Crystal & Space group & System & Method & Result \\
\hline
SnPdAg & Amm2 & using the AgInSn cell parameters & LDA & density of states within about 0.2 eV of the Fermi level 0.413 states/eV per atom; mean Fermi velocity 7.161 10⁵ m/s \\
Zn$_2$Ni$_2$NbTi & P$\bar{3}$m1 & uniaxial [1$\bar{1}$00] strain of +1% & optB88-vdW & density of states within about 0.2 eV of the Fermi level 0.466 states/eV per atom \\
ZnRu$_2$W & Fm$\bar{3}$m & - & GGA-PBEsol & density of states within about 0.2 eV of the Fermi level 0.159 states/eV per atom; mean Fermi velocity 4.982 10⁵ m/s; Drude plasma energy (mean over directions) 2.861 eV; resistivity times mean free path, ρλ (mean over directions) 32.73 10⁻¹⁶ Ω m² \\
AlCuBaSi$_2$ & I$\bar{4}$m2 & - & LDA+SOC & density of states within about 0.2 eV of the Fermi level 0.251 states/eV per atom \\
Pt$_8$Co & I4/mmm & +0.75% isotropic strain within the (001) plane & GGA-PBEsol & density of states within about 0.2 eV of the Fermi level 1.374 states/eV per atom; spin polarisation near the Fermi level -33.69 %; largest spin moment on one atom 2.127 μB; energy relative to the unstrained cell 1.523 meV/atom; mean in-plane stress, positive in tension 2.070 GPa \\
Hf3TaN & Pm-3m & - & HISS+SOC & density of states within about 0.2 eV of the Fermi level 0.320 states/eV per atom \\
VZnF$_6$ & P312 & - & GGA-PBEsol & density of states within about 0.2 eV of the Fermi level 0.881 states/eV per atom; spin polarisation near the Fermi level 100 %; shear modulus (Hill average) 21.25 GPa; Young's modulus (Hill average) 56.80 GPa; elastic constant C11 77.74 GPa; elastic constant C12 41.70 GPa \\
Al$_2$Co$_2$Ge & P$\bar{3}$m1 & - & LDA & density of states within about 0.2 eV of the Fermi level 0.626 states/eV per atom \\
Zn$_6$HfSc$_2$ & P6/mmm & - & MS-PBEl & density of states within about 0.2 eV of the Fermi level 0.700 states/eV per atom \\
ScSn2 & Cmcm & - & optB86b-vdW & density of states within about 0.2 eV of the Fermi level 0.479 states/eV per atom \\
Nb$_2$CSi & Pmm2 & using the W$_2$CSi cell parameters & HSE12+SOC & density of states within about 0.2 eV of the Fermi level 0.443 states/eV per atom; mean Fermi velocity 4.084 10⁵ m/s \\
Sn$_4$Co$_2$Pd & R$\bar{3}$m & - & r²SCAN & density of states within about 0.2 eV of the Fermi level 0.567 states/eV per atom \\